{"formula": "Ba2N", "sg": "R-3m", "case": "(11-20) surface, 9.9 Å film", "xc": "DFT-LDA", "electron work function [eV]": 0.73}